Calculated properties

[transition-state theory on r²SCAN+rVV10] NH2/NH-terminated amorphous Si3N4 (4.3 NH2/nm², 4.3 NH/nm²), reaction C11H19O2* + H2 → Hthd + H* at a full inhibitor layer of 2,2,6,6-tetramethyl-3,5-heptanedione (enol) (bound by Hthd + NH2* → C11H19O2* + NH3; 1.7 per nm²), 10 Pa gas pressure, 1.16 nm² cell (remark: this method missed its lab check on layers' densities and losses; crowded by its periodic images; its edge-sharing tetrahedra may be unusually reactive; one patch of a glass that a learned potential made; the slab has a lower form): log10(net TOF / s⁻¹) at 150 °C, without competing reactions = -21.7, log10(net TOF / s⁻¹) at 250 °C, without competing reactions = -17.2, log10(net TOF / s⁻¹) at 350 °C, without competing reactions = -14.1, log10(net TOF / s⁻¹) at 450 °C, without competing reactions = -11.9
[transition-state theory on optB88-vdW//r²SCAN+rVV10] clean (110) surface of molybdenum, reaction [C8H17S]* + Mo(CO)6 → [C8H17S]Mo(CO)5* + CO at a full inhibitor layer of 1-octanethiol (bound by OctSH → C8H17S* + ½ H2; 5.9 per nm²), 10 Pa gas pressure, 1.54 nm² cell (remark: not checked against measurements; a higher saddle may lie on the way; from a constrained structure, not a true saddle; other bonds change too; the top may be a constrained point on the way into the layer; with estimated vibrations): log10(net TOF / s⁻¹) at 150 °C, without competing reactions = -44.5, log10(net TOF / s⁻¹) at 250 °C, without competing reactions = -36.7, log10(net TOF / s⁻¹) at 350 °C, without competing reactions = -31.3
[transition-state theory on HSE06-D3(BJ)//r²SCAN+rVV10] non-crystalline TiO2 with 4.1 surface OH groups per square nanometer, reaction MoCl5 → MoCl4* + Cl* at a full inhibitor layer of aniline (bound by aniline + OH* → C6H6N* + H2O; 2.7 per nm²), 10 Pa gas pressure, 1.46 nm² cell (remark: not checked against measurements; its electronic state is in doubt; one patch of a glass that a learned potential made; the product can fall back, so it assumes a further step that takes 1 s; with estimated vibrations): log10(net TOF / s⁻¹) at 250 °C, without competing reactions = 4.1, log10(net TOF / s⁻¹) at 400 °C, without competing reactions = 2.2, log10(net TOF / s⁻¹) at 550 °C, without competing reactions = -0.7
[transition-state theory on r²SCAN+rVV10] clean (0001) surface of ruthenium, reaction RuO4 → RuO3* + O* at a full inhibitor layer of benzotriazole (bound by benzotriazole → C6H5N3*; 1.9 per nm²), 10 Pa gas pressure, 1.57 nm² cell (remark: not checked against measurements; from a constrained structure, not a true saddle; with estimated vibrations): log10(net TOF / s⁻¹) at 150 °C, without competing reactions = 4.3, log10(net TOF / s⁻¹) at 250 °C, without competing reactions = 4.3, log10(net TOF / s⁻¹) at 350 °C, without competing reactions = 4.2
[transition-state theory on HSE06-D3(BJ)//r²SCAN+rVV10] non-crystalline SiO2 with 4.1 surface OH groups per square nanometer, reaction PH3 → PH2* + H* (with the H going to the surface's O, opening one of the surface's Si-O bonds), 10 Pa gas pressure, 1.45 nm² cell (remark: r2SCAN+rVV10 missed its lab check on sticking probabilities; one patch of a glass that a learned potential made; the product can fall back, so it assumes a further step that takes 1 s; the slab has a lower form): log10(net TOF / s⁻¹) at 150 °C, without competing reactions = -20.8, log10(net TOF / s⁻¹) at 250 °C, without competing reactions = -18.1, log10(net TOF / s⁻¹) at 350 °C, without competing reactions = -17.0, log10(net TOF / s⁻¹) at 450 °C, without competing reactions = -16.1
[transition-state theory on r²SCAN+rVV10] clean (110) surface of tungsten, reaction Hf(NMe2)4 → C8H23HfN4* + H* (by C-H scission; Hf(NMe2)4 = tetrakis(dimethylamido)hafnium) at a full inhibitor layer of acetic acid (bound by AcOH → C2H3O2* + ½ H2; 7.4 per nm²), 10 Pa gas pressure, 1.48 nm² cell (remark: not checked against measurements; assumes that the H is carried off; the inhibitors move aside, over an unknown barrier; with estimated vibrations): log10(net TOF / s⁻¹) at 150 °C, without competing reactions = -29.6, log10(net TOF / s⁻¹) at 250 °C, without competing reactions = -25.3, log10(net TOF / s⁻¹) at 350 °C, without competing reactions = -22.3
[transition-state theory on optB88-vdW//r²SCAN+rVV10] non-crystalline HfO2 with 6.7 surface OH groups per square nanometer, reaction [C2H5O]* + Hf(OtBu)4 → OtBu* + [C2H5O]Hf(OtBu)3 (Hf(OtBu)4 = tetrakis(tert-butoxo)hafnium) at a full inhibitor layer of ethanol (bound by EtOH + OH* → C2H5O* + H2O; 5.9 per nm²), 10 Pa gas pressure, 1.19 nm² cell (remark: not checked against measurements; crowded by its periodic images; from a constrained structure, not a true saddle; in the adsorbed product the ligand only bridges to the surface; one patch of a glass that a learned potential made; the constraint may raise the top; the separated products may be too high; with estimated vibrations): log10(net TOF / s⁻¹) at 150 °C, without competing reactions = -26.7, log10(net TOF / s⁻¹) at 250 °C, without competing reactions = -23.2, log10(net TOF / s⁻¹) at 350 °C, without competing reactions = -20.8
[transition-state theory on r²SCAN+rVV10] clean (100) surface of copper, reaction MoOCl4 → MoOCl3* + Cl*, 10 Pa gas pressure, 1.01 nm² cell (remark: this method missed its lab check on sticking probabilities; a structure isn't fully relaxed; an upper limit; no saddle was found): log10(net TOF / s⁻¹) at 150 °C, without competing reactions = 4.2, log10(net TOF / s⁻¹) at 250 °C, without competing reactions = 4.2, log10(net TOF / s⁻¹) at 350 °C, without competing reactions = 4.1, log10(net TOF / s⁻¹) at 450 °C, without competing reactions = 4.1
[transition-state theory on optB88-vdW//r²SCAN+rVV10] pristine TiN(100), reaction [C4H3S]* + Ru(tmm)(CO)3 → [C4H3S]Ru(tmm)(CO)2* + CO (Ru(tmm)(CO)3 = tricarbonyl(trimethylenemethane)ruthenium) at a full inhibitor layer of thiophene (bound by thiophene → C4H3S* + ½ H2; 3.9 per nm²), less one molecule per cell,, 10 Pa gas pressure, 1.78 nm² cell (remark: not checked against measurements; an unconfirmed saddle; other bonds change too; with estimated vibrations): log10(net TOF / s⁻¹) at 150 °C, without competing reactions = -11.4, log10(net TOF / s⁻¹) at 250 °C, without competing reactions = -7.6, log10(net TOF / s⁻¹) at 350 °C, without competing reactions = -6.4
[transition-state theory on HSE06-D3(BJ)//r²SCAN+rVV10] non-crystalline Ta2O5 with 4.7 surface OH groups per square nanometer, reaction RuCpEt(CO)2 → Ru(C5H5)Et(CO)* + CO (RuCpEt(CO)2 = dicarbonyl(cyclopentadienyl)(ethyl)ruthenium), 10 Pa gas pressure, 1.27 nm² cell (remark: r2SCAN+rVV10 missed its lab check on sticking probabilities; one patch of a glass that a learned potential made; the saddle may be that of another motion; the slab has a lower form; with estimated vibrations): log10(net TOF / s⁻¹) at 150 °C, without competing reactions = -12.9, log10(net TOF / s⁻¹) at 250 °C, without competing reactions = -10.3, log10(net TOF / s⁻¹) at 350 °C, without competing reactions = -8.9, log10(net TOF / s⁻¹) at 450 °C, without competing reactions = -7.9
[transition-state theory on r²SCAN+rVV10] AlN(0001), with NH2 on three in four of the top Al atoms and NH3 on the rest, carrying the product of Mo(CO)6 → Mo(CO)5* + CO, reaction Mo(CO)5* + H2 → Mo(CO)5(H2) (which leaves the surface), 1.00 nm² cell, gas at 10 Pa (remark: not checked against measurements; the polar slab has an unscreened field): log10(net TOF / s⁻¹) at 150 °C, without competing reactions = -6.6, log10(net TOF / s⁻¹) at 250 °C, without competing reactions = -4.5, log10(net TOF / s⁻¹) at 350 °C, without competing reactions = -3.0, log10(net TOF / s⁻¹) at 450 °C, without competing reactions = -1.9
[transition-state theory on ωB97M-V//r²SCAN+rVV10] Si(100)-2×1 fully covered by H–Si–Si–OH dimers with the same orientation along the row, reaction Si-H* + aniline → Si-NHPh* + H2, 10 Pa gas pressure, 1.18 nm² cell (remark: r2SCAN+rVV10 missed its lab check on sticking probabilities; with estimated vibrations): log10(net TOF / s⁻¹) at 150 °C, without competing reactions = -13.7, log10(net TOF / s⁻¹) at 250 °C, without competing reactions = -11.3, log10(net TOF / s⁻¹) at 350 °C, without competing reactions = -9.6, log10(net TOF / s⁻¹) at 450 °C, without competing reactions = -8.3
[transition-state theory on HSE06-D3(BJ)//r²SCAN+rVV10] non-crystalline Al2O3 with 7.2 surface OH groups per square nanometer, reaction C3H9OSi* + H* → C3H10OSi at a full inhibitor layer of chlorotrimethylsilane (bound by SiMe3Cl + H* → SiC3H9* + HCl; 2.7 per nm²), supercell area of 1.11 nm² (remark: r2SCAN+rVV10 missed its lab check on layers' densities and losses; one patch of a glass that a learned potential made; the slab has a lower form): log10(net TOF / s⁻¹) at 150 °C, without competing reactions = 2.5, log10(net TOF / s⁻¹) at 250 °C, without competing reactions = 5.7, log10(net TOF / s⁻¹) at 350 °C, without competing reactions = 7.8, log10(net TOF / s⁻¹) at 450 °C, without competing reactions = 9.2
[transition-state theory on HSE06-D3(BJ)//r²SCAN+rVV10] hydroxylated monoclinic ZrO2(-111) with 4.5 bridging OH nm⁻², reaction Mo(CO)6 → MoC6O6* (in which its C bonds to the surface's O), 10 Pa gas pressure, 1.33 nm² cell (remark: r2SCAN+rVV10 missed its lab check on sticking probabilities; the product can fall back, so it assumes a further step that takes 1 s; with estimated vibrations): log10(net TOF / s⁻¹) at 150 °C, without competing reactions = -2.8, log10(net TOF / s⁻¹) at 250 °C, without competing reactions = -4.9, log10(net TOF / s⁻¹) at 350 °C, without competing reactions = -6.3, log10(net TOF / s⁻¹) at 450 °C, without competing reactions = -7.3